compound; symmetry; system; method; remark; result
In3Ga3N2As4; #8; oxygen substituting for nitrogen (O_N), 1 out of 6; DFT (LDA); doubtful: it includes the strain energy of another functional's geometry; energy of substitution -1.83 eV
Pt4SSe5Te2; P1; neutral Se-on-Pt antisite (site 4 of 4), 24-atom cell; r2SCAN+rVV10; -; electronic density of states near the Fermi level (within about 0.4 eV) 0.260 states/eV per atom
intermetallic Ni5Ga6; #12; -; DFT (r2SCAN); -; "unit-cell edge length a 7.070 Å; b-axis lattice constant 11.91 Å; cell parameter along the c axis 3.999 Å"
MnCoGe; Pnma; (001) surface, 3.5 Å film; hybrid DFT (HSE06); -; "electronic density of states near the Fermi level (within about 0.2 eV) 0.278 states/eV per atom; spin polarization P close to the Fermi level 4.64 %; largest atomic spin magnetic moment 4.028 μB"